First-principles data

| compound | system | theory | remark | result |
|---|---|---|---|---|
| the aqueous cleavage of the Al-N bond of Al(NH2)2(NH3)-NHAl(NH2)2(NH3) (a cluster model of AlN) by F⁻ | 3 further explicit waters, etchant at 1 mol/L, a path on which the metal first binds the new group | ωB97M-V/SMD//B3LYP-D4 | this method missed its lab check; includes the metal's uptake of water; the metal may hold too few waters; forms with a further bridge, which can be much lower, were left out | Eel(reactant complex) − Eel(separated reactants) -235.1 kJ mol⁻¹; electronic energy of the first transition state (Al-F bond formation) relative to the separated reactants -159.9 kJ mol⁻¹; ΔEel(INT1, bond intact, new non-aqua ligand on the metal) vs. separated reactants -225.1 kJ mol⁻¹; electronic energy of TS2 (H transfer) relative to the separated reactants -178.1 kJ mol⁻¹; electronic energy of the second intermediate (bond intact, new non-water ligand on the metal) relative to separated reactants -208.9 kJ mol⁻¹; electronic energy of the aluminum–nitrogen bond cleavage transition state (TS3) referenced to the infinitely separated reactants -179.1 kJ mol⁻¹ |
| aqueous reaction of H3PO4 with SiF3–N(SiH3)2 (a molecular model of silicon nitride) to cleave the Si–N linkage | extra explicit waters: 6, etchant: 1 M, mechanism: associative | ωB97M-V/SMD//B3LYP-D4 | this method missed its lab check | Eel(reactant complex) − Eel(separated reactants) -41.3 kJ mol⁻¹; Eel(TS1) − Eel(separated reactants) for Si–O bond formation with H transfer -33.6 kJ mol⁻¹; electronic energy ΔE of the first intermediate (an adduct) with the separated reactants as zero -76.2 kJ mol⁻¹; electronic energy of TS2 (H transfer) relative to the separated reactants -30.0 kJ mol⁻¹; electronic energy of the adduct intermediate IM2 with respect to the separated reactants -53.5 kJ mol⁻¹; electronic energy of the silicon–nitrogen bond cleavage transition state (TS3) referenced to the infinitely separated reactants -37.0 kJ mol⁻¹ |